First-principles data

* largely disordered Mo3Sr/a-HfO2, with 7 interfacial O atoms per nm²: r2SCAN with HSE06 band edges (remark: a learned potential made the glass; doubtful) Schottky barrier height for holes 4.386 eV